Computed values

VRuAu2 in P4/mmm, No. 123 | DFT (LDA) (remark: doubtful) | calculated VBM–CBM gap: 0.0 eV
alpha′-Ag3In in Pm-3m, No. 221, ε_[111] = +1%, uniaxial | DFT (PBEsol) | electronic DOS in a window of about ±0.2 eV centered on the Fermi energy: 0.296 states/eV per atom | mean Fermi speed: 12.18 10⁵ m/s
LaCuPdIn in R3m, No. 160, lattice parameters set to LaPtPdIn values | mBEEF | electronic DOS in a window of about ±0.2 eV centered on the Fermi energy: 0.681 states/eV per atom | mean Fermi speed: 4.533 10⁵ m/s
SrMg2As2 in I4/mmm | SCAN | formation energy from the elements: -1.0 eV per atom
Pb5S4Te in R-3m, No. 166, ε_biax = -2% in the (11-20) plane | hybrid DFT (HSE06) (remark: without LO-TO splitting) | highest phonon wavenumber at q = 0 (without LO–TO splitting): 239 1/cm
Cs2HgGeCl6 in Fm-3m, No. 225 | HSE12 | V/N: 30 Å^3/atom
K6OSI2 in Fm-3m, No. 225 | hybrid DFT (HSE06) | V/N: 36 Å^3/atom
W2Nb in Cmmm, No. 65 | DFT (PBEsol) | electron-phonon interaction constant lambda: 0.204 | 300 K electron mean free path: 22.38 nm
ZrZnGa2 in P4/mmm, No. 123, under 1.5 GPa | SG4 | calculated VBM–CBM gap: 0.0 eV
K3LuBr6 in R3, No. 146 | DFT (r2SCAN) | V/N: 37 Å^3/atom
Au3Al2RhS6 in C2/m, No. 12 | DSH | calculated VBM–CBM gap: 2.7 eV
Li3GdAs2 in P-3m1, No. 164 | DFT (PBEsol) | V/N: 17 Å^3/atom
FeGaPb in F-43m, No. 216 | r2SCAN-L (remark: not the ground state) | formation energy from the elements: 0.3 eV per atom
NbNi2 in Fd-3m, No. 227 | SG4 | electronic DOS in a window of about ±0.2 eV centered on the Fermi energy: 1.691 states/eV per atom
BaB2GeO6 in R-3, No. 148 | DFT (LDA) | calculated min. direct gap: 4.371 eV
Ta3Pd2 in I4/mmm, No. 139 | r2SCAN+SOC | formation energy from the elements: -0.3 eV per atom